A surface Zr atom (bonded to 6 O, and to N of the adsorbate; 1.5 Å below the adsorbate-free surface's top heavy atom) beside the adsorbed product of the step O-Hf(NMe2)3* + H2O → O-Hf(NMe2)2(OH)* + HNMe2 (earlier: Hf(NMe2)4 binds at O-H and loses NMe2 as HNMe2) on (-111)-oriented monoclinic ZrO2 after surface hydroxylation (4.5 × 10¹⁴ OH/cm² in bridging sites) (surface coverage 0.75 nm⁻²) was studied in PBEsol ΔSCF on r2SCAN+rVV10 geometries (remark: its lab check passed, but had no case like this; its calibration, in a metal, may not carry over; the product may have lower forms; less sure for a transition metal in a compound), where its Zr 3d5/2 core ionization energy (relative to the vacuum level of the surface with no adsorbate, calibrated using one experimental peak) equals 185.70 eV.